Task: estimate the r²SCAN-D4//ωB97X-D3(BJ) result for the reaction CF3COOH(g) + e⁻ → CF3⁺(g) + HOCO(g) + 2e⁻ (parent molecule: trifluoroacetic acid).
Answer: thermodynamic energy threshold E_thr at 0 K 12.70 eV

Task: estimate the B2GP-PLYP-D3(BJ)//ωB97X-D3(BJ) result for ReBr⁺ formation from gas-phase ReBr2 (e⁻ + ReBr2 → ReBr⁺ + Br + 2e⁻) (remark: not checked against measurements).
Answer: thermodynamic energy threshold E_thr at 0 K 11.71 eV

Q: What does r²SCAN-D4//ωB97X-D3(BJ) give for the gas-phase dissociative electron attachment e⁻ + Ta(tBu)Cl4 → Ta(tBu)Cl3⁻ (rearranged) + Cl (remark: not checked against measurements)?
A: The thermodynamic energy threshold E_thr at 0 K is 2.49 eV.

Task: estimate the CCSD(T)//ωB97X-D3(BJ) result for the formation of the AlFCl⁺/H⁻ ion pair in electron collisions with free AlHFCl molecules (remark: not checked against measurements).
Answer: thermodynamic energy threshold E_thr at 0 K 11.09 eV

Q: What does r²SCAN-D4//ωB97X-D3(BJ) give for the gas-phase dissociative ionization e⁻ + SnMe2(NH2)2 → SnMe(NH2)2⁺ + CH3 + 2 e⁻ (remark: not checked against measurements)?
A: The thermodynamic energy threshold E_thr at 0 K is 8.92 eV.

Task: estimate the PBE0-D3(BJ)//ωB97X-D3(BJ) result for the gas-phase dissociative electron attachment e⁻ + Te(OH)(OMe) → Te(OH) + OCH3⁻ (remark: not checked against measurements).
Answer: thermodynamic energy threshold E_thr at 0 K 0.83 eV

Task: estimate the PBE0-D3(BJ)//ωB97X-D3(BJ) result for the gas-phase dissociative ionization e⁻ + MgH(tBu) → MgH⁺ + tBu + 2 e⁻ (remark: not checked against measurements).
Answer: thermodynamic energy threshold E_thr at 0 K 8.89 eV

Q: What does CCSD(T)//ωB97X-D3(BJ) give for the gas-phase dissociative electron attachment e⁻ + WMe3 → WMe2 + CH3⁻ (remark: not checked against measurements)?
A: The thermodynamic energy threshold E_thr at 0 K is 2.89 eV.

Q: What does ωB97M-V//ωB97X-D3(BJ) give for the gas-phase DEA channel Al(SH)2 + e⁻ → Al(SH)⁻ + SH (remark: not checked against measurements)?
A: The thermodynamic energy threshold E_thr at 0 K is 1.96 eV.

Task: estimate the r²SCAN-D4//ωB97X-D3(BJ) result for the gas-phase dissociative ionization e⁻ + AlMe2(SiH3) → AlMe(SiH3) + CH3⁺ + 2 e⁻ (remark: not checked against measurements).
Answer: thermodynamic energy threshold E_thr at 0 K 13.32 eV

Q: What does CCSD(T)//ωB97X-D3(BJ) give for the gas-phase ion-pair formation e⁻ + SbH2(OMe) → SbH(OMe)⁺ + H⁻ + e⁻ (remark: not checked against measurements)?
A: The thermodynamic energy threshold E_thr at 0 K is 9.68 eV.

Task: estimate the ωB97M-V//ωB97X-D3(BJ) result for the gas-phase ion-pair formation e⁻ + Ta(NtBu)(OH)3 → Ta(OH)3⁺ + NtBu⁻ + e⁻ (remark: not checked against measurements).
Answer: thermodynamic energy threshold E_thr at 0 K 11.81 eV

Q: What does ωB97M-V//ωB97X-D3(BJ) give for dissociative ionization of gaseous AlCl2(NSi2H6) into AlCl(NSi2H6) + Cl⁺ + 2 e⁻ by electron impact (remark: not checked against measurements)?
A: The thermodynamic energy threshold E_thr at 0 K is 18.11 eV.

Task: estimate the PBE0-D3(BJ)//ωB97X-D3(BJ) result for the reaction Ir(OAc)3(g) + e⁻ → Ir(OAc)2(g) + OAc⁻(g) (remark: not checked against measurements).
Answer: thermodynamic energy threshold E_thr at 0 K 0.24 eV

Task: estimate the PBE0-D3(BJ)//ωB97X-D3(BJ) result for the formation of the RhF2⁺/F⁻ ion pair in electron collisions with free RhF3 molecules (remark: not checked against measurements).
Answer: thermodynamic energy threshold E_thr at 0 K 9.99 eV

Q: What does r²SCAN-D4//ωB97X-D3(BJ) give for the gas-phase dissociative ionization e⁻ + WO2I2 → WOI2 + O⁺ + 2 e⁻ (remark: not checked against measurements)?
A: The thermodynamic energy threshold E_thr at 0 K is 20.93 eV.

Q: What does r²SCAN-D4//ωB97X-D3(BJ) give for dissociative ionization of gaseous RuO2H into Ru(O)H + O⁺ + 2 e⁻ by electron impact (remark: not checked against measurements)?
A: The thermodynamic energy threshold E_thr at 0 K is 19.09 eV.

Task: estimate the B2GP-PLYP-D3(BJ)//ωB97X-D3(BJ) result for dissociative ionization of gaseous RhO3 into RhO2 + O⁺ + 2 e⁻ by electron impact (remark: not checked against measurements; the double hybrid and the other functionals disagree).
Answer: thermodynamic energy threshold E_thr at 0 K 15.36 eV

Task: estimate the B2GP-PLYP-D3(BJ)//ωB97X-D3(BJ) result for the gas-phase dissociative ionization e⁻ + Ga(OAc)2 → Ga(OAc) + OAc⁺ (rearranged) + 2 e⁻ (remark: not checked against measurements).
Answer: thermodynamic energy threshold E_thr at 0 K 9.96 eV

Q: What does r²SCAN-D4//ωB97X-D3(BJ) give for the gas-phase dissociative electron attachment e⁻ + SiCpH2 → SiH2 + Cp⁻ (remark: not checked against measurements)?
A: The thermodynamic energy threshold E_thr at 0 K is 0.56 eV.

Task: estimate the ωB97M-V//ωB97X-D3(BJ) result for the gas-phase DEA channel Rh(CO)(PF3) + e⁻ → Rh(CO)⁻ + PF3 (remark: not checked against measurements; unsure, as CCSD(T) disagrees).
Answer: thermodynamic energy threshold E_thr at 0 K 0.48 eV

Task: estimate the B2GP-PLYP-D3(BJ)//ωB97X-D3(BJ) result for the gas-phase dissociative electron attachment e⁻ + NbO(OMe)2 → NbO(OMe)⁻ + OCH3 (remark: not checked against measurements; a ground state's spin is unsure).
Answer: thermodynamic energy threshold E_thr at 0 K 4.04 eV

Q: What does ωB97M-V//ωB97X-D3(BJ) give for the gas-phase dissociative ionization e⁻ + GeHMeCl → GeHMe⁺ + Cl + 2 e⁻ (remark: not checked against measurements)?
A: The thermodynamic energy threshold E_thr at 0 K is 11.41 eV.

Task: estimate the ωB97M-V//ωB97X-D3(BJ) result for the gas-phase dissociative electron attachment e⁻ + CH2=CMeCOOMe → CH3C(CH2)CO⁻ + OCH3 (parent molecule: methyl methacrylate) (remark: not checked against measurements; a ground state's spin is unsure).
Answer: thermodynamic energy threshold E_thr at 0 K 3.65 eV